Calculated properties

orthorhombic VMg2O3 (Fddd) | r2SCAN+U | theoretical min. direct gap: 2.70 eV
monoclinic CdNa4P2 (Cc) | HSE06 | theoretical min. direct gap: 1.23 eV
orthorhombic MnNi3O4 (Cmmm) | r2SCAN+U | theoretical min. direct gap: 2.52 eV
hexagonal ZnKN (P63/mmc) | HSE06 | theoretical min. direct gap: 0.78 eV
orthorhombic ordered Ge0.5Si0.5O2 (C2221) | HSE06 | theoretical min. direct gap: 6.43 eV
monoclinic In2Cs2TeS3 (C2/c) | HSE06 | theoretical min. direct gap: 2.93 eV
monoclinic InTbF4 (Cm) | HSE06 (remark: 4f levels left out) | theoretical min. direct gap: 3.22 eV
tetragonal SnTiO3 (I4) | r2SCAN | theoretical min. direct gap: 1.57 eV